Simulation summary

When the barium–tin complex ($\mathrm{Ba_{Hf}}$–$\mathrm{Sn_{Hf}}$) in baddeleyite-type hafnium oxide (charge -1, spin 1/2, about C1 symmetry, nucleus: Sn with 6 O at 1.99 to 2.15 Å, part of the defect, 2.91 Å from the atom with the most spin) is calculated with HSE06, the atomic spin population (Voronoi partitioning) is -0.004 electrons, the l = 0 projected spin population in the atom's PAW sphere is -0.003 electrons, the net p-electron spin within the atom's projector augmented-wave sphere is -0.004 electrons and the N$_{f}$↑ − N$_{f}$↓ in the atom's PAW sphere is 0.001 electrons. We ran r2SCAN on HSE06 geometries on Si on C's site next to Si on C's site in 4H-SiC (P63mc) (4H polytype, charge +1, spin 1/2, on the hexagonal site of C and the hexagonal site of C, about Cs symmetry, nucleus: C with 4 Si at 1.81 to 1.91 Å, 3.23 Å from the atom with the most spin) and found that its atomic spin population (Voronoi partitioning) is 0.019 electrons. When the selenium–chlorine complex ($\mathrm{Se_{Si}}$–$\mathrm{Cl_{i}}$) in Si (silicon) (charge 0, spin 1/2, about Cs symmetry, nucleus: Si with 4 Si at 2.35 to 2.36 Å, 4.65 Å from the atom with the most spin, mean of 2 alike) is calculated with r2SCAN on HSE06 geometries (remark: probably depends on the cell's size; sensitive to the k-mesh), the atomic spin population (Voronoi partitioning) is 0.004 electrons.